{"formula": "potassium niobium selenide KNbSe2", "sg": "P6_3/mmc", "xc": "r²SCAN", "magnetic moment per atom [μ_B/atom]": 0.00}
{"formula": "intermetallic BaZn2Sn2", "sg": "P4/nmm", "xc": "r²SCAN", "magnetic moment per atom [μ_B/atom]": 0.00}
{"formula": "LiLuTe2", "sg": "P-3m1", "xc": "r²SCAN", "magnetic moment per atom [μ_B/atom]": 0.00}
{"formula": "tetragonal Nb5Ge3", "xc": "r²SCAN", "magnetic moment per atom [μ_B/atom]": 0.00}
{"formula": "Fe7V3O16", "sg": "Cm", "xc": "r2SCAN+U", "magnetic moment per atom [μ_B/atom]": 0.50}
{"formula": "intermetallic TmMgGa", "sg": "P-62m", "xc": "GGA-PBE", "remark": "4f moments left out", "magnetic moment per atom [μ_B/atom]": 0.00}
{"formula": "iron beryllium silicide FeBeSi", "sg": "I4mm", "xc": "r²SCAN", "magnetic moment per atom [μ_B/atom]": 0.00}
{"formula": "yttrium nickel silicide YNi2Si2", "sg": "I4/mmm", "xc": "GGA-PBE", "magnetic moment per atom [μ_B/atom]": 0.00}